Relaxed structures from a DFT study of P substituting for Co at the coincidence interface of B20 CoSi(001) with Ta-terminated WC-type TaN(0001)

They can include metastable forms and reference structures, such as a clean host or a free molecule. Learned potentials proposed many of the starting structures, and made any amorphous part.

A periodic cell (Co79N63PSi80Ta84), relaxed in r2SCAN with the first 74 atoms held:
307
Lattice="8.7644 0 0 -4.3822 17.5288 0 -0.3116 -1.0505 22.454" pbc="T T T"
Co 3.882 3.992 0.503
Co -0.502 4.121 0.508
Co 3.947 8.681 0.545
Co -0.561 8.758 0.528
Si 7.466 1.862 0.631
Si 3.067 6.29 0.577
Si -1.336 6.476 0.585
Si 2.982 1.716 0.663
Si 3.086 10.933 0.671
Si -1.466 11.014 0.71
Co -0.606 13.179 0.732
Co -0.593 17.106 0.742
Co 4.016 17.264 0.721
Co 4.055 13.082 0.756
Si 3.081 15.164 0.82
Si 1.692 13.062 0.906
Si -1.637 15.138 0.925
Si 1.684 17.248 0.906
Si 1.688 8.6 0.998
Si 1.69 4.043 1.128
Si 6.053 4.155 1.085
Co 0.833 6.434 1.306
Co 5.19 6.435 1.349
Si 6.054 8.641 1.275
Co 0.816 10.894 1.315
Co 5.2 1.917 1.366
Co 0.803 1.946 1.489
Co 0.853 15.151 1.524
Si -2.711 17.23 1.525
Co 5.17 10.843 1.577
Si -2.705 12.961 1.594
Co -3.662 15.147 1.78
N -0.018 4.941 19.437
N -0.019 -0.039 19.543
N 2.909 -0.026 19.532
N 5.828 0.007 19.532
N 7.292 2.448 19.5
N 1.429 2.474 19.473
N 4.379 2.505 19.486
N 2.913 4.954 19.464
N 5.825 4.983 19.461
N -1.473 7.415 19.494
N 1.437 7.44 19.463
N 4.38 7.473 19.518
N 0.001 9.927 19.483
N 2.921 9.933 19.542
N -2.922 9.959 19.544
N -1.463 12.439 19.6
N 1.44 12.474 19.552
N 4.381 12.469 19.633
N -2.93 14.991 19.624
N 0.008 15.025 19.561
N 2.909 14.967 19.618
Ta -1.467 4.138 20.834
Ta 2.89 1.722 20.862
Ta 2.886 6.648 20.875
Ta -1.422 9.074 20.869
Ta 4.372 -0.806 21.004
Ta 7.263 -0.847 20.96
Ta 0.023 1.628 21.005
Ta 5.803 1.726 21.044
Ta 1.437 4.118 21.017
Ta 4.364 4.226 20.956
Ta 0.008 6.552 20.969
Ta 5.821 6.644 21.05
Ta 1.441 9.048 21.025
Ta 4.381 9.159 21.033
Ta 0.008 11.543 21.02
Ta 2.894 11.606 20.99
Ta -1.439 14.159 20.99
Ta 1.46 -0.855 21.132
Ta 1.414 14.095 21.057
Ta -2.907 11.592 21.153
Ta 4.412 14.145 21.185
Co -1.404 5.441 2.617
Co 2.989 5.402 2.648
Co 7.337 1.002 2.733
Si 3.88 3.246 2.73
Si -0.535 3.283 2.731
Si -0.497 7.732 2.707
Si 3.854 7.71 2.716
Co 2.945 9.847 2.704
Co -1.389 9.896 2.744
Co 3.017 1.017 2.821
Si -0.47 12.111 2.866
Si 3.823 12.088 2.909
Co 2.936 14.169 2.884
Si -0.49 16.397 2.943
Co -1.39 14.216 2.981
Si 3.796 16.446 2.963
Si 0.843 5.492 3.46
Si 5.235 5.487 3.473
Si 0.838 9.905 3.525
Si 0.826 1.088 3.635
Si 5.238 1.064 3.574
Co 1.728 3.234 3.6
Co 6.104 3.228 3.57
Co 1.72 7.652 3.577
Co 6.115 7.654 3.574
Si 5.226 9.887 3.623
Si 0.844 14.233 3.707
Co -2.655 12.019 3.783
Co 1.704 12.013 3.775
Si -3.558 14.243 3.822
Co -2.662 16.381 3.829
Co 1.708 16.362 3.795
Co -0.487 4.182 4.839
Co 3.923 4.172 4.845
Si -1.343 6.328 4.88
Si 3.031 6.317 4.865
Co -0.48 8.571 4.874
Co 3.905 8.555 4.884
Co 3.923 -0.205 5.039
Co 8.273 -0.206 5.042
Si 3.03 1.935 4.964
Si 7.41 1.938 4.957
Si -1.332 10.701 5.038
Si 3.027 10.686 5.026
Co -0.477 12.929 5.08
Co 3.89 12.918 5.076
Si 3.016 15.062 5.14
Si -1.35 15.078 5.157
Si 1.641 4.146 5.69
Si 6.066 4.134 5.691
Co 0.773 6.377 5.739
Co 5.184 6.375 5.735
Si 1.656 8.518 5.732
Co 0.768 1.996 5.823
Co 5.204 2.002 5.816
Si 6.063 8.515 5.758
Si 1.635 -0.247 5.902
Co 0.779 10.74 5.9
Co 5.165 10.75 5.907
Si -2.719 12.88 5.948
Si 1.66 12.871 5.93
Si 1.675 17.246 5.874
Co -3.612 15.136 6.021
Co 0.788 15.113 5.995
Si 3.864 3.32 7.048
Co -1.413 5.434 7.021
Co 2.987 5.446 6.989
Co 2.983 1.094 7.115
Co 7.357 1.099 7.128
Si 3.871 7.689 7.093
Co -1.402 9.804 7.15
Co 2.958 9.808 7.133
Si -0.565 3.317 7.177
Si -0.534 7.677 7.161
Si -0.534 12.041 7.324
Si 3.849 12.045 7.33
Co -1.427 14.21 7.296
Co 2.962 14.199 7.28
Si -0.546 16.442 7.291
Si 3.833 16.473 7.359
Si 5.252 5.521 7.839
Si 5.233 1.066 7.876
Co 1.679 3.321 7.892
Si 0.793 5.492 7.87
Co 1.679 7.627 7.925
Si 0.755 1.177 8.002
Co 6.132 7.611 8.007
Si 0.814 9.835 8.016
Si 5.257 9.872 8.01
Co 1.7 11.969 8.149
Si 0.833 14.244 8.132
Co 6.14 3.147 8.178
Co -2.657 11.996 8.194
Si -3.576 14.286 8.151
Co 1.709 16.407 8.161
Co -2.685 16.474 8.155
Co 4.044 4.173 9.141
Si 2.869 1.974 9.206
Si 3.036 6.327 9.193
Co 3.922 8.566 9.216
Co 3.935 -0.03 9.369
Co -0.51 4.282 9.363
Co -0.493 8.549 9.405
Co 8.209 -0.015 9.518
Co -0.508 12.971 9.489
Co 3.861 12.972 9.505
Si 3.023 10.638 9.614
Si -1.383 15.199 9.62
Si -1.322 6.441 9.768
Si -1.352 10.732 9.778
Si 2.988 15.114 9.845
Si 1.975 4.269 9.945
Si 7.447 2.166 9.952
Co 5.015 6.428 10.048
P 4.849 2.342 10.138
Si 6.097 4.511 10.088
Co 0.957 6.274 10.079
Si 1.814 8.377 10.066
Si 5.991 8.467 10.142
Si 6.013 -0.227 10.24
Si 1.684 0.032 10.189
Co 0.931 2.258 10.177
Co 0.847 10.528 10.286
Co 5.189 10.678 10.282
Si 1.625 12.8 10.253
Si -2.749 12.994 10.253
Co 0.731 15.171 10.32
Co -3.546 15.296 10.329
Ta 4.356 4.135 12.107
Ta 2.906 6.623 12.132
Ta 2.864 1.564 12.181
Ta 4.33 9.137 12.228
Ta -1.442 9.236 12.232
Ta -1.451 14.164 12.247
Ta -0.024 1.499 12.287
Ta 5.852 1.581 12.263
Ta 1.397 4.13 12.302
Ta 7.33 4.058 12.263
Ta 5.882 6.639 12.281
Ta -0.039 6.652 12.273
Ta 2.928 11.629 12.252
Ta 0.003 11.743 12.316
Ta 4.354 14.072 12.337
Ta 2.956 16.543 12.297
Ta -0.023 16.671 12.295
Ta 1.461 9.217 12.39
Ta -2.936 11.657 12.442
Ta 1.482 14.163 12.431
Ta -2.965 16.574 12.466
N 1.442 2.407 13.707
N 4.356 2.449 13.67
N 7.295 2.428 13.736
N 5.834 4.94 13.676
N -0.028 4.987 13.74
N 2.913 4.966 13.656
N -1.47 7.51 13.734
N 1.446 7.468 13.718
N 4.379 7.466 13.698
N -0.009 -0.098 13.837
N 2.905 -0.063 13.778
N 5.83 -0.084 13.755
N -0.018 10.016 13.775
N 2.929 9.98 13.774
N 5.831 9.959 13.764
N -1.464 12.498 13.819
N 1.453 12.464 13.815
N -2.933 14.921 13.824
N 2.935 14.948 13.848
N -0.012 14.982 13.79
N 4.384 12.453 13.852
Ta 1.448 4.12 15.142
Ta 4.369 4.121 15.106
Ta 7.288 4.119 15.147
Ta 2.914 6.629 15.12
Ta 5.831 6.631 15.149
Ta -0.014 1.609 15.189
Ta 2.912 1.618 15.15
Ta 5.825 1.612 15.165
Ta -0.012 6.639 15.158
Ta -1.471 9.14 15.18
Ta 1.453 9.135 15.202
Ta 4.376 9.13 15.182
Ta -0.008 11.646 15.231
Ta 2.917 11.636 15.231
Ta -1.465 14.14 15.24
Ta -0.011 16.644 15.211
Ta 2.91 16.635 15.231
Ta -2.926 11.636 15.262
Ta 1.454 14.136 15.262
Ta 4.377 14.128 15.271
Ta -2.929 16.63 15.26
N 7.287 2.447 16.611
N 1.448 2.456 16.605
N 4.37 2.461 16.592
N -0.009 4.956 16.59
N 2.911 4.957 16.573
N 5.824 4.96 16.581
N -1.476 7.459 16.608
N 1.453 7.459 16.603
N 4.373 7.462 16.603
N -0.006 9.967 16.645
N -0.012 -0.056 16.674
N 2.912 -0.049 16.655
N 5.83 -0.046 16.652
N 2.92 9.965 16.653
N 5.831 9.963 16.658
N -1.469 12.474 16.698
N 1.457 12.469 16.689
N 4.376 12.469 16.713
N -2.93 14.966 16.714
N -0.01 14.978 16.688
N 2.918 14.97 16.707
Ta 2.909 1.63 18.047
Ta -1.479 4.125 18.022
Ta 1.448 4.128 18.043
Ta 4.369 4.135 18.03
Ta -0.012 6.62 18.044
Ta 2.912 6.625 18.029
Ta -0.016 1.621 18.078
Ta 5.828 1.632 18.076
Ta 5.827 6.629 18.06
Ta -1.472 9.122 18.065
Ta 1.457 9.126 18.085
Ta 4.377 9.131 18.098
Ta -0.006 11.632 18.119
Ta 2.917 11.632 18.131
Ta -1.466 14.142 18.15
Ta 1.453 14.144 18.147
Ta -2.933 16.649 18.149
Ta 2.909 16.649 18.12
Ta -0.01 16.662 18.111
Ta -2.929 11.635 18.163
Ta 4.376 14.139 18.19

A periodic cell (Co79N63PSi80Ta84), relaxed in r2SCAN with the first 74 atoms held:
307
Lattice="8.7644 0 0 -4.3822 17.5288 0 -0.3116 -1.0505 22.454" pbc="T T T"
Co 3.882 3.992 0.503
Co -0.502 4.121 0.508
Co 3.947 8.681 0.545
Co -0.561 8.758 0.528
Si 7.466 1.862 0.631
Si 3.067 6.29 0.577
Si -1.336 6.476 0.585
Si 2.982 1.716 0.663
Si 3.086 10.933 0.671
Si -1.466 11.014 0.71
Co -0.606 13.179 0.732
Co -0.593 17.106 0.742
Co 4.016 17.264 0.721
Co 4.055 13.082 0.756
Si 3.081 15.164 0.82
Si 1.692 13.062 0.906
Si -1.637 15.138 0.925
Si 1.684 17.248 0.906
Si 1.688 8.6 0.998
Si 1.69 4.043 1.128
Si 6.053 4.155 1.085
Co 0.833 6.434 1.306
Co 5.19 6.435 1.349
Si 6.054 8.641 1.275
Co 0.816 10.894 1.315
Co 5.2 1.917 1.366
Co 0.803 1.946 1.489
Co 0.853 15.151 1.524
Si -2.711 17.23 1.525
Co 5.17 10.843 1.577
Si -2.705 12.961 1.594
Co -3.662 15.147 1.78
N -0.018 4.941 19.437
N -0.019 -0.039 19.543
N 2.909 -0.026 19.532
N 5.828 0.007 19.532
N 7.292 2.448 19.5
N 1.429 2.474 19.473
N 4.379 2.505 19.486
N 2.913 4.954 19.464
N 5.825 4.983 19.461
N -1.473 7.415 19.494
N 1.437 7.44 19.463
N 4.38 7.473 19.518
N 0.001 9.927 19.483
N 2.921 9.933 19.542
N -2.922 9.959 19.544
N -1.463 12.439 19.6
N 1.44 12.474 19.552
N 4.381 12.469 19.633
N -2.93 14.991 19.624
N 0.008 15.025 19.561
N 2.909 14.967 19.618
Ta -1.467 4.138 20.834
Ta 2.89 1.722 20.862
Ta 2.886 6.648 20.875
Ta -1.422 9.074 20.869
Ta 4.372 -0.806 21.004
Ta 7.263 -0.847 20.96
Ta 0.023 1.628 21.005
Ta 5.803 1.726 21.044
Ta 1.437 4.118 21.017
Ta 4.364 4.226 20.956
Ta 0.008 6.552 20.969
Ta 5.821 6.644 21.05
Ta 1.441 9.048 21.025
Ta 4.381 9.159 21.033
Ta 0.008 11.543 21.02
Ta 2.894 11.606 20.99
Ta -1.439 14.159 20.99
Ta 1.46 -0.855 21.132
Ta 1.414 14.095 21.057
Ta -2.907 11.592 21.153
Ta 4.412 14.145 21.185
Co -1.41 5.431 2.616
Co 2.983 5.394 2.647
Co 7.331 0.995 2.736
Si 3.871 3.236 2.732
Si -0.545 3.272 2.732
Si -0.5 7.727 2.704
Si 3.848 7.702 2.713
Co 2.94 9.841 2.701
Co -1.393 9.892 2.742
Co 3.01 1.012 2.823
Si -0.475 12.104 2.864
Si 3.817 12.081 2.907
Co 2.932 14.164 2.881
Si -0.492 16.392 2.944
Co -1.394 14.211 2.98
Si 3.788 16.439 2.967
Si 0.839 5.477 3.458
Si 5.224 5.474 3.474
Si 0.832 9.897 3.523
Si 0.815 1.079 3.639
Si 5.23 1.052 3.583
Co 1.72 3.217 3.605
Co 6.095 3.213 3.579
Co 1.715 7.642 3.574
Co 6.11 7.647 3.566
Si 5.221 9.878 3.619
Si 0.839 14.224 3.706
Co -2.66 12.008 3.78
Co 1.699 12.003 3.77
Si -3.566 14.231 3.818
Co -2.668 16.372 3.825
Co 1.702 16.354 3.805
Co 3.9 4.15 4.848
Co -0.49 4.16 4.839
Si -1.348 6.315 4.858
Si 3.023 6.303 4.861
Co 3.896 8.547 4.876
Co -0.488 8.56 4.869
Co 3.901 -0.22 5.046
Co 8.265 -0.215 5.049
Si 3.016 1.914 4.979
Si 7.389 1.913 4.972
Si -1.341 10.686 5.038
Si 3.017 10.674 5.026
Co -0.482 12.913 5.075
Co 3.881 12.901 5.074
Si 3.005 15.048 5.14
Si -1.359 15.059 5.154
Si 1.624 4.119 5.712
Si 6.032 4.101 5.697
Co 0.765 6.357 5.732
Co 5.175 6.371 5.722
Si 1.644 8.505 5.725
Co 5.177 1.951 5.826
Si 6.059 8.5 5.753
Si 1.632 -0.273 5.894
Co 0.77 1.991 5.851
Co 0.77 10.722 5.899
Co 5.157 10.729 5.908
Si -2.729 12.857 5.943
Si 1.649 12.851 5.928
Si 1.649 17.241 5.903
Co -3.622 15.108 6.01
Co 0.778 15.097 5.998
Co -1.418 5.433 6.967
Co 2.949 5.42 6.972
Si -0.575 3.303 7.124
Si 3.812 3.271 7.055
Si 3.869 7.694 7.069
Co 2.947 9.792 7.135
Co 2.929 1.084 7.153
Co 7.345 1.063 7.162
Si -0.557 7.648 7.16
Co -1.415 9.782 7.156
Si -0.542 12.019 7.319
Si 3.838 12.019 7.331
Co -1.435 14.178 7.286
Co 2.95 14.169 7.275
Si -0.551 16.433 7.276
Si 3.811 16.422 7.352
Si 5.276 5.508 7.819
Si 0.781 5.47 7.871
Co 1.65 7.623 7.907
Si 0.741 1.07 7.965
Si 5.2 1.127 7.985
Co 6.112 3.214 7.968
Co 6.116 7.587 8.02
Si 0.796 9.814 8.02
Si 5.242 9.848 8.016
Si -3.589 14.245 8.143
Si 0.825 14.226 8.131
Co -2.708 16.424 8.129
Co 1.586 3.217 8.173
Co 1.692 11.942 8.152
Co -2.669 11.971 8.188
Co 1.714 16.379 8.175
Co 4.015 4.2 9.041
Si 3.065 6.393 9.098
Co -0.617 4.243 9.248
Co 3.91 8.541 9.236
Co 3.87 -0.14 9.328
Si 3.031 2.004 9.351
Co -0.517 8.501 9.402
Co 8.246 -0.102 9.544
Co -0.511 12.943 9.481
Co 3.848 12.943 9.512
Si 3.009 10.612 9.637
Si -1.384 15.152 9.588
Si -1.363 10.693 9.747
Si 7.299 2.011 9.822
Si -1.384 6.345 9.9
Si 2.976 15.086 9.858
Si 5.995 4.259 10.03
Co 5.043 2.125 10.127
Co 0.924 6.239 10.053
Co 5.022 6.353 10.07
Si 1.765 8.341 10.075
Si 1.731 -0.056 10.161
Si 5.952 -0.109 10.204
Si 2.344 4.538 10.229
Si 5.982 8.427 10.151
Si 1.614 12.787 10.248
Si -2.748 12.968 10.249
P 0.71 2.932 10.306
Co 0.826 10.51 10.29
Co 5.186 10.657 10.285
Co -3.539 15.242 10.317
Co 0.72 15.182 10.309
Ta 2.934 1.567 12.141
Ta 4.375 4.141 12.136
Ta 2.896 6.633 12.144
Ta -0.007 1.535 12.222
Ta 7.343 4.087 12.229
Ta -1.442 9.244 12.229
Ta 4.334 9.151 12.239
Ta -1.461 14.17 12.246
Ta 5.872 1.591 12.316
Ta -0.025 6.704 12.277
Ta 5.88 6.667 12.294
Ta 2.931 11.64 12.254
Ta 0.003 11.751 12.313
Ta 4.358 14.079 12.332
Ta 2.934 16.57 12.273
Ta -0.001 16.669 12.293
Ta 1.413 4.133 12.375
Ta 1.469 9.235 12.396
Ta -2.938 11.661 12.446
Ta 1.484 14.17 12.415
Ta -2.954 16.602 12.439
N 1.46 2.419 13.715
N 4.382 2.451 13.673
N 7.327 2.451 13.73
N 5.847 4.949 13.666
N -0.025 5.005 13.748
N 2.928 4.98 13.685
N -1.463 7.521 13.737
N 1.456 7.483 13.734
N 4.38 7.477 13.709
N -0.014 -0.077 13.794
N 2.915 -0.053 13.764
N 5.839 -0.079 13.768
N -0.016 10.026 13.775
N 2.935 9.991 13.782
N 5.835 9.967 13.768
N -1.463 12.507 13.817
N 1.454 12.473 13.811
N -2.93 14.937 13.811
N -0.011 14.992 13.783
N 2.934 14.962 13.834
N 4.384 12.463 13.851
Ta 2.919 1.622 15.148
Ta 4.38 4.126 15.112
Ta 7.298 4.129 15.144
Ta 2.92 6.64 15.131
Ta -0.004 1.617 15.174
Ta 5.84 1.619 15.174
Ta 1.456 4.129 15.167
Ta 5.836 6.639 15.154
Ta -0.007 6.65 15.165
Ta 1.457 9.146 15.207
Ta 4.38 9.139 15.187
Ta -1.467 9.15 15.183
Ta 2.919 11.646 15.231
Ta -0.006 11.655 15.23
Ta -1.464 14.15 15.235
Ta -2.926 16.64 15.243
Ta -0.005 16.65 15.209
Ta 2.916 16.643 15.219
Ta -2.924 11.646 15.263
Ta 1.457 14.145 15.256
Ta 4.379 14.139 15.264
N 2.914 -0.045 16.649
N 1.453 2.456 16.605
N 4.376 2.464 16.594
N 7.298 2.453 16.609
N -0.006 4.963 16.596
N 2.919 4.964 16.582
N 5.83 4.965 16.583
N -1.473 7.465 16.61
N 1.457 7.466 16.609
N 4.377 7.468 16.608
N -0.005 9.974 16.646
N -0.008 -0.05 16.663
N 5.837 -0.043 16.652
N 2.922 9.973 16.656
N 5.833 9.97 16.66
N -1.468 12.481 16.696
N 1.458 12.476 16.687
N 4.378 12.477 16.711
N -2.928 14.975 16.707
N -0.008 14.983 16.685
N 2.921 14.976 16.701
Ta 2.912 1.631 18.047
Ta -1.476 4.127 18.023
Ta 1.451 4.13 18.048
Ta 4.373 4.137 18.034
Ta -0.01 6.624 18.047
Ta 2.915 6.629 18.034
Ta -0.013 1.623 18.075
Ta 5.831 1.633 18.077
Ta 5.83 6.632 18.062
Ta -1.47 9.127 18.066
Ta 1.458 9.13 18.087
Ta 4.378 9.135 18.1
Ta -0.005 11.636 18.119
Ta 2.919 11.637 18.131
Ta -1.465 14.147 18.148
Ta 1.454 14.148 18.145
Ta -2.932 16.652 18.144
Ta -0.008 16.664 18.109
Ta 2.912 16.652 18.116
Ta -2.928 11.64 18.163
Ta 4.377 14.143 18.187

A periodic cell (Co79N63PSi80Ta84), relaxed in r2SCAN with the first 74 atoms held:
307
Lattice="8.7644 0 0 -4.3822 17.5288 0 -0.3116 -1.0505 22.454" pbc="T T T"
Co 3.882 3.992 0.503
Co -0.502 4.121 0.508
Co 3.947 8.681 0.545
Co -0.561 8.758 0.528
Si 7.466 1.862 0.631
Si 3.067 6.29 0.577
Si -1.336 6.476 0.585
Si 2.982 1.716 0.663
Si 3.086 10.933 0.671
Si -1.466 11.014 0.71
Co -0.606 13.179 0.732
Co -0.593 17.106 0.742
Co 4.016 17.264 0.721
Co 4.055 13.082 0.756
Si 3.081 15.164 0.82
Si 1.692 13.062 0.906
Si -1.637 15.138 0.925
Si 1.684 17.248 0.906
Si 1.688 8.6 0.998
Si 1.69 4.043 1.128
Si 6.053 4.155 1.085
Co 0.833 6.434 1.306
Co 5.19 6.435 1.349
Si 6.054 8.641 1.275
Co 0.816 10.894 1.315
Co 5.2 1.917 1.366
Co 0.803 1.946 1.489
Co 0.853 15.151 1.524
Si -2.711 17.23 1.525
Co 5.17 10.843 1.577
Si -2.705 12.961 1.594
Co -3.662 15.147 1.78
N -0.018 4.941 19.437
N -0.019 -0.039 19.543
N 2.909 -0.026 19.532
N 5.828 0.007 19.532
N 7.292 2.448 19.5
N 1.429 2.474 19.473
N 4.379 2.505 19.486
N 2.913 4.954 19.464
N 5.825 4.983 19.461
N -1.473 7.415 19.494
N 1.437 7.44 19.463
N 4.38 7.473 19.518
N 0.001 9.927 19.483
N 2.921 9.933 19.542
N -2.922 9.959 19.544
N -1.463 12.439 19.6
N 1.44 12.474 19.552
N 4.381 12.469 19.633
N -2.93 14.991 19.624
N 0.008 15.025 19.561
N 2.909 14.967 19.618
Ta -1.467 4.138 20.834
Ta 2.89 1.722 20.862
Ta 2.886 6.648 20.875
Ta -1.422 9.074 20.869
Ta 4.372 -0.806 21.004
Ta 7.263 -0.847 20.96
Ta 0.023 1.628 21.005
Ta 5.803 1.726 21.044
Ta 1.437 4.118 21.017
Ta 4.364 4.226 20.956
Ta 0.008 6.552 20.969
Ta 5.821 6.644 21.05
Ta 1.441 9.048 21.025
Ta 4.381 9.159 21.033
Ta 0.008 11.543 21.02
Ta 2.894 11.606 20.99
Ta -1.439 14.159 20.99
Ta 1.46 -0.855 21.132
Ta 1.414 14.095 21.057
Ta -2.907 11.592 21.153
Ta 4.412 14.145 21.185
Co -1.411 5.431 2.613
Co 2.981 5.393 2.643
Co 7.323 0.985 2.73
Si 3.87 3.23 2.727
Si -0.546 3.269 2.727
Si -0.503 7.723 2.707
Si 3.846 7.7 2.715
Co 2.938 9.837 2.703
Co -1.396 9.887 2.745
Co 3.008 1.004 2.822
Si -0.478 12.098 2.869
Si 3.812 12.076 2.912
Co 2.926 14.158 2.885
Si -0.503 16.384 2.947
Co -1.402 14.205 2.985
Si 3.778 16.428 2.965
Si 0.835 5.474 3.453
Si 5.226 5.471 3.469
Si 0.828 9.888 3.528
Si 5.221 1.04 3.583
Si 0.811 1.064 3.633
Co 1.723 3.208 3.594
Co 6.095 3.205 3.568
Co 1.713 7.638 3.574
Co 6.107 7.64 3.57
Si 5.215 9.868 3.621
Si 0.831 14.213 3.711
Co -2.667 12 3.784
Co 1.695 11.994 3.784
Si -3.577 14.224 3.823
Co 1.689 16.341 3.807
Co -2.679 16.359 3.83
Co 3.91 4.148 4.83
Co -0.494 4.156 4.826
Si -1.355 6.303 4.867
Si 3.022 6.296 4.858
Co -0.494 8.55 4.877
Co 3.893 8.533 4.885
Si 3.008 1.897 4.978
Si 7.386 1.906 4.952
Si -1.351 10.669 5.045
Si 3.006 10.654 5.033
Co 3.869 17.29 5.045
Co -0.497 12.903 5.087
Co 3.865 12.896 5.09
Co -0.5 17.286 5.056
Si 2.985 15.035 5.151
Si -1.373 15.052 5.168
Si 1.631 4.115 5.676
Si 6.043 4.094 5.689
Co 0.761 6.349 5.726
Co 5.171 6.354 5.728
Si 1.638 8.48 5.736
Co 5.173 1.945 5.818
Co 0.754 1.957 5.816
Si 6.047 8.479 5.763
Co 0.76 10.703 5.915
Co 5.147 10.703 5.912
Si -2.734 12.837 5.939
Si 1.637 12.839 5.944
Si -2.783 17.237 5.919
Si 1.62 17.224 5.898
Co -3.638 15.103 6.033
Co 0.764 15.079 6.014
Si 3.846 3.284 7.027
Co -1.415 5.412 6.986
Co 2.955 5.423 6.968
Co 2.911 1.035 7.14
Co 7.316 1.058 7.109
Si -0.566 3.288 7.14
Si 3.85 7.64 7.106
Co 2.939 9.746 7.14
Si -0.56 7.622 7.165
Co -1.427 9.755 7.168
Si -0.561 11.998 7.314
Si 3.8 11.962 7.314
Co -1.465 14.185 7.311
Co 2.936 14.167 7.326
Si -0.592 16.412 7.316
Si 3.779 16.446 7.32
Si 5.258 5.482 7.827
Co 1.678 3.272 7.876
Si 0.772 5.445 7.854
Co 1.656 7.575 7.937
Si 5.202 1.122 7.99
Si 0.742 1.181 8.011
Co 6.111 3.215 7.97
Co 6.106 7.554 8.027
Si 0.792 9.768 8.026
Si 5.218 9.797 8.023
Si -3.631 14.118 8.081
Si 0.775 14.217 8.138
Co -2.696 11.929 8.166
Co 1.68 11.894 8.15
Co 1.69 16.386 8.182
Co -2.82 16.302 8.363
Co 3.955 4.203 9.052
Si 3.008 6.283 9.224
Co 3.836 -0.136 9.348
Si 3.015 2.055 9.274
Co -0.56 4.214 9.311
Co 3.886 8.492 9.264
Co 8.18 -0.024 9.436
Co -0.522 8.452 9.399
Co 3.829 12.844 9.506
Co -0.514 12.889 9.468
Si -1.36 15.1 9.646
Si 2.988 10.539 9.673
Si -1.373 10.638 9.698
Si 2.846 14.915 9.773
Si 1.943 4.234 9.924
Si -1.392 6.296 9.889
Si 7.351 2.137 9.959
Si 5.979 4.247 10.019
Co 5.017 2.144 10.113
Co 0.881 2.273 10.141
Co 0.895 6.184 10.062
Co 5.015 6.316 10.082
Si 1.729 8.28 10.104
Si 5.942 -0.045 10.197
Si 1.772 0.227 10.244
Si 5.979 8.388 10.159
Si -2.738 12.866 10.245
Co 0.794 10.474 10.302
Co 5.191 10.613 10.291
Si 1.579 12.706 10.255
Co 0.725 15.2 10.315
P -3.888 15.856 10.379
Ta 4.352 4.163 12.112
Ta 2.901 6.657 12.129
Ta 2.926 1.617 12.187
Ta 7.332 4.082 12.236
Ta 4.345 9.157 12.248
Ta -1.439 9.252 12.223
Ta 2.959 11.66 12.248
Ta -1.405 14.143 12.239
Ta -0.012 1.55 12.286
Ta 5.862 1.613 12.326
Ta 1.415 4.158 12.307
Ta -0.021 6.699 12.27
Ta 5.876 6.664 12.3
Ta 0.019 11.751 12.324
Ta 4.408 14.129 12.261
Ta 2.93 16.619 12.286
Ta -0.008 16.679 12.291
Ta 1.479 9.245 12.398
Ta 1.513 14.175 12.399
Ta -2.92 11.677 12.457
Ta -2.921 16.601 12.469
N 1.452 2.436 13.71
N 4.376 2.467 13.68
N -0.025 5.012 13.728
N 2.916 4.986 13.663
N 5.839 4.96 13.675
N -1.465 7.528 13.735
N 1.458 7.493 13.727
N 4.384 7.485 13.714
N -0.001 -0.075 13.825
N 5.844 -0.07 13.764
N 2.929 -0.036 13.782
N 7.318 2.462 13.751
N -0.01 10.028 13.775
N 2.943 10.005 13.783
N 5.84 9.976 13.769
N -1.449 12.505 13.825
N 1.467 12.485 13.81
N 4.389 12.489 13.818
N -2.908 14.934 13.809
N 0.009 15.001 13.778
N 2.95 14.978 13.815
Ta 1.453 4.138 15.143
Ta 4.375 4.138 15.109
Ta 7.296 4.138 15.145
Ta 2.919 6.646 15.125
Ta -0.003 1.626 15.19
Ta 2.919 1.634 15.153
Ta 5.839 1.628 15.18
Ta 5.836 6.645 15.155
Ta -0.007 6.656 15.157
Ta 4.383 9.147 15.189
Ta -1.463 9.156 15.181
Ta 1.462 9.153 15.206
Ta 0.004 11.66 15.233
Ta 2.927 11.657 15.226
Ta 4.387 14.146 15.25
Ta -1.453 14.153 15.236
Ta 1.468 14.152 15.25
Ta 2.923 16.648 15.224
Ta 0.001 16.655 15.209
Ta -2.918 11.654 15.26
Ta -2.92 16.645 15.258
N 1.454 2.467 16.607
N 4.375 2.471 16.597
N 7.295 2.46 16.614
N -0.005 4.968 16.59
N 2.916 4.969 16.575
N 5.829 4.97 16.583
N -1.471 7.47 16.609
N 1.458 7.471 16.606
N 4.376 7.473 16.608
N -0.001 9.977 16.647
N -0.004 -0.047 16.671
N 2.919 -0.041 16.654
N 5.839 -0.039 16.654
N 2.926 9.979 16.655
N 5.837 9.976 16.66
N -1.462 12.485 16.696
N 1.465 12.482 16.686
N 4.382 12.484 16.706
N -2.924 14.977 16.706
N -0.001 14.987 16.684
N 2.927 14.979 16.698
Ta 2.913 1.635 18.048
Ta -1.476 4.131 18.023
Ta 1.451 4.134 18.044
Ta 4.372 4.141 18.032
Ta -0.01 6.626 18.044
Ta 2.915 6.631 18.031
Ta -0.012 1.626 18.078
Ta 5.831 1.636 18.079
Ta 5.83 6.635 18.062
Ta -1.469 9.129 18.065
Ta 1.46 9.132 18.086
Ta 4.379 9.138 18.1
Ta -0.002 11.639 18.119
Ta 2.922 11.64 18.129
Ta -1.462 14.148 18.147
Ta 1.458 14.15 18.144
Ta -2.93 16.653 18.147
Ta -0.006 16.666 18.11
Ta 2.913 16.653 18.117
Ta -2.926 11.642 18.162
Ta 4.38 14.145 18.183
